Q: What does DFT (LDA) give for the (010) face of ordered Zr<sub>0.5</sub>Ti<sub>0.5</sub>Si (Pmc2<sub>1</sub>, no. 26) (d<sub>slab</sub> = 10.3 Å) (remark: doubtful: it includes the strain energy of another functional's geometry)?
A: The surface energy σ is 2.75 J/m^2.

Task: estimate the DFT-PBE result for BaCd2CSe (P3m1) (under -1% of biaxial strain in the (0001) plane (on the ordered crystal's own axes)).
Answer: computed energy separation between the highest filled and lowest empty states 0.000 eV